Within DFT (r2SCAN), the recoil ejection of S from the surface of initially bare Cu(111), then modified (added S: 6.1 per nm²) (kick along the outward normal to the S atom, which has 3 S-Cu bonds to the surface and is outermost, 0.66 nm² cell at 0 K) is found to have a mean length of its S-Cu bonds to the surface (before the kick) of 2.20 Å, a Bader charge of the kicked S (before the kick) of -0.52 e and a mean Bader charge of the Cu bonded to it (before the kick) of 0.17 e.